Calculated properties

formula; case; theory; remark; ΔE per added molecule (1.84 → 3.69 molecules/nm², ΔE < 0 favorable) [eV]
bare monoclinic WO3(001); ordered monolayer of the carboxylic acid C7H6O2 (R-COOH → RCOO* + H*, R = phenyl, H* on a surface anion); rev-vdW-DF2; "not checked against measurements; a small difference, which magnifies errors; at one density or more, protons moved, so the layer isn't quite the equation's product"; -1.7